First-principles data

BeCdGe2As4 [I-42m, no. 121] was studied in PET-OMat-S (machine-learned potential), where its ΔEf equals -0.1 eV/atom.
Within PET-OMat-S (machine-learned potential), TiSi5C6 [P3m1, no. 156] is found to have a ΔEf of -0.2 eV/atom.
Within r2SCAN+SOC, LaSiAl3 [I4mm, no. 107] is found to have a ΔEf of -0.4 eV/atom.
Within DFT (PBEsol), Zn2ZrN2 [P-3m1] is found to have a ΔEf of -0.6 eV/atom.
CaMgSn2O6 [Imm2, no. 44] was studied in DFT (PBEsol), where its ΔEf equals -2.2 eV/atom.
Sc4RhPd3 [P4/mmm] was studied in r2SCAN+SOC, where its ΔEf equals -1.0 eV/atom.
Cs2TaBiO6 [Fm-3m] was studied in MACE-MPA-0 (machine-learned potential), where its ΔEf equals -1.8 eV/atom.
Ir2CoAl3 [P-3m1] was studied in AM05, where its ΔEf equals -0.8 eV/atom.
Lu4SnC2Bi [P-6m2] was studied in AM05, where its ΔEf equals -0.6 eV/atom.
Within SCAN, CaPdCuGa2 [I-4m2, no. 119] (remark: doubtful: it includes the strain energy of another functional's geometry) is found to have a ΔEf of -0.6 eV/atom.
RbAuSeSO8 [P1] was studied in DFT (r2SCAN), where its ΔEf equals -1.1 eV/atom.
Within hybrid DFT (HSE06), ordered Cd0.75Hg0.25Se [R3m, no. 160] is found to have a ΔEf of -0.7 eV/atom.
Within DFT (r2SCAN), RuGa3 [P42/mnm] is found to have a ΔEf of -0.4 eV/atom.
Within optPBE-vdW, NdPdGa6 [P4/mmm, no. 123] is found to have a ΔEf of -0.5 eV/atom.
Ba2SrAl2As4 [C2/m, no. 12] was studied in DFT (PBEsol), where its ΔEf equals -1.0 eV/atom.
Within DFT (PBEsol), Ag2ZnGa [Cmmm, no. 65] is found to have a ΔEf of 0.0 eV/atom.
Within DFT (r2SCAN), TaV2Si6 [C222] is found to have a ΔEf of -0.4 eV/atom.
Within DFT (PBEsol), LaYO2 [R-3m, no. 166] is found to have a ΔEf of -2.9 eV/atom.
Within SevenNet-0 (machine-learned potential), MoCu2 [I4/mmm] is found to have a ΔEf of 0.2 eV/atom.
MgGa2S3Se [P1] was studied in r2SCAN+rVV10, where its ΔEf equals -1.1 eV/atom.
Cd2Hg2Se3Te [P3m1] was studied in DFT (r2SCAN), where its ΔEf equals -0.5 eV/atom.
Within DFT (r2SCAN), ordered LaP0.8As0.2 [Immm, no. 71] is found to have a ΔEf of -1.8 eV/atom.
Within hybrid DFT (HSE06), Sn2Ge9Si [P3m1, no. 156] is found to have a ΔEf of 0.1 eV/atom.
Nb6PtAg [Pm-3, no. 200] was studied in DFT (PBEsol), where its ΔEf equals -0.1 eV/atom.